Calculated properties

r²SCAN run on rhombohedral Ta₂PtC [No. 166] finished: unscreened Drude plasma energy = 5.37 eV, smallest principal Drude plasma energy ħω_p = 3.16 eV, lowest plasmon energy = 18.71 eV, αs (opaque sample) = 41 %, daylight transmittance of a 10 nm film = 25 %, energy width ΔE of the hyperbolic window = 0.00 eV